Calculated properties

With HSE06, we obtain for Pb$_4$Sn$_2$Sb$_2$O$_{13}$ (C222$_1$) (temperature: 300) a phonon thermal conductivity along c at 300 K from Boltzmann transport calculations with the HSE06 hybrid functional of 1.07 W/(m·K). Calculations on the (10-14) AuSr2Te surface (R-3m) with r2SCAN+rVV10 yield a vacuum work function of 2.7 eV. Calculations on La$_2$AsTe (R$\bar{3}$m) (spin-orbit: if heavy) with the Boltzmann equation for a metal (r2SCAN, scaled by Ziman's formula, with PBEsol's spin-orbit correction) yield a phonon-limited resistivity at 77 K from the Ziman formula (r2SCAN, including any spin-orbit correction) of 5.35 μΩ-cm. Calculations on Ba$_4$Ca$_2$NdAgHf$_8$O$_{24}$ (Pm) with Boltzmann equation in r2SCAN yield a proportion of κ$_L$ due to wave-like phonon tunnelling at 300 K (Boltzmann equation, r2SCAN) of 43.99 %, a lattice thermal conductivity anisotropy ratio κ$_{max}$/κ$_{min}$ at 300 K (BTE, r2SCAN) of 1.19, a 300 K lattice thermal conductivity (LTC) in the lowest-κ direction from r2SCAN Boltzmann transport calculations of 1.52 W/(m·K), a mean phonon Γ/ω (r2SCAN, 300 K) of 4.3 % and an avg. lattice thermal conductivity (LTC) at 300 K with the r2SCAN meta-GGA of 1.7 W/(m·K). Calculations on MgMnB$_4$ (Pbam) (treated as non-magnetic) with HSE06 yield a formation energy from the elements of 0.0 eV atom⁻¹. With r2SCAN, we obtain for Cs$_3$AlO$_3$ (C2/m) a cell volume per atom of 23 A^3/atom. With r2SCAN+rVV10, we obtain for Rb$_2$TlBi$_3$ (P$\bar{3}$m1) a bulk modulus of 20 GPa. Calculations on Ge$_7$Se (P2/m) (temperature: 300) with Boltzmann equation in r2SCAN (remark: without scattering by electrons) yield an average lattice thermal conductivity at 300 K from the Boltzmann transport equation with r2SCAN of 10.98 W/(m·K), a smallest principal value of the lattice thermal conductivity tensor at 300 K calculated with the r²SCAN functional of 4.69 W/(m·K) and a κ$_{ph}$ anisotropy (most conductive over least conductive direction) at T = 300 K in r2SCAN of 3.9.